Calculated properties

InAlP2 (space group P-4m2), Cr on In's site / r²SCAN with HSE06 band edges / ZPL energy for hole capture by the -1 charge state 1.27 eV / structural relaxation energy after a defect of charge -1 captures a hole 0.15 eV / average phonon energy for hole capture in charge state -1 37 meV / lower bound on the electron–phonon coupling strength (Huang–Rhys S) for hole capture at defect charge -1 4.0 / classical barrier for nonradiative hole capture in charge state -1 2.17 eV / PL band maximum ħω_max for radiative capture of a VBM hole in charge state -1 1.12 eV
HfNiZn<sub>5</sub> (space group P4/mmm), (0 0 1) facet, terminated by half a plane of Ni over 2 Zn / r2SCAN meta-GGA / specific surface energy 1.51 J/m2
monoclinic LaTaO4 (space group P21/c), neutral O vacancy, site 4e at 0.16 -0.01 0.14, O-rich / r2SCAN meta-GGA / formation energy 6.46 eV
chalcopyrite CuGaSe2 (space group I-42d), interstitial H / HSE06 hybrid DFT / charge-state transition level (+1/-1) referenced to the VBM 1.03 eV / charge-state transition level (+1/-1) under the CBM 0.39 eV
C<sub>20</sub>H<sub>14</sub>O<sub>2</sub> (space group P-1), substitutional Cl on the O site (Cl<sub>O</sub>) / r²SCAN+rVV10 with HSE06 band edges (remark: further charges may be stable) / charge-state transition level (+1/0) referenced to the VBM 1.31 eV / charge-state transition level (+1/0) under the CBM 2.27 eV
Cu<sub>2</sub>CdGeTe<sub>2</sub>Se<sub>2</sub> (space group C2), substitutional Sb on the Ge site (Sb<sub>Ge</sub>) / HSE06 hybrid DFT / charge-state transition level (+1/0) referenced to the VBM 0.54 eV / charge-state transition level (+1/0) under the CBM 0.24 eV
ordered ferroelectric Hf<sub>0.5</sub>Zr<sub>0.5</sub>O<sub>2</sub>, Mn<sub>i</sub> migration, q=0, unpaired electrons: 1 / r2SCAN meta-GGA (remark: If the spin changes on the way, to 3 unpaired electrons, the barrier in r2SCAN could be as low as 1.76 eV; If the spin changes on the way, to 3 unpaired electrons, the barrier in HSE06 could be as low as 1.50 eV) / migration barrier E<sub>m</sub> in the [1 0 0] direction 2.36 eV / upper-bound migration barrier for 2D percolation within the (0 1 0) plane 2.56 eV / upper bound on the 3D migration barrier 3.53 eV
C<sub>17</sub>H<sub>11</sub>NdO<sub>11</sub> (space group P-1) / HSE06 hybrid DFT (remark: 4f levels left out) / theoretical bandgap in the monolayer limit 4.09 eV
zinc-blende GaAs (space group F-43m), C on As's site next to Se on As's site / HSE06 hybrid DFT / association energy for Fermi energy at the valence band edge (energy released on pairing) 0.32 eV / association energy for Fermi energy at mid-gap (energy released on pairing) 0.32 eV / association energy for Fermi energy at the conduction band edge (energy released on pairing) 0.32 eV / association energy for neutral defects (energy released on pairing) 1.67 eV
ThSi2-type yttrium disilicide, tantalum dissolved at low concentration / r2SCAN meta-GGA (remark: it replaces Si; with a chemical potential of 0.0 eV for the replaced atom) / heat of solution with respect to the pure elemental solute 1.44 eV
OsGa<sub>3</sub> (space group P4<sub>2</sub>/mnm), substitutional C on the Ga site (C<sub>Ga</sub>), site 4c at 0 0.5 0, in the growth that favours it most / r²SCAN with HSE06 band edges / charge-state +1 formation energy (E<sub>F</sub> at the VB maximum) 2.07 eV / charge-state 0 formation energy (E<sub>F</sub> at the VB maximum) 3.21 eV
CrSb(PO<sub>4</sub>)<sub>2</sub> (space group P2<sub>1</sub>/m), (0 1 0) facet, terminated by 2 O over CrSbP<sub>2</sub>O<sub>4</sub>, from the bulk band edges / HSE06 hybrid DFT / EA 4.19 eV